## tetragonal Mn₃Ta₂O₈ in I4₁/a
GGA-PBE results
heat of formation: -2.15 eV atom⁻¹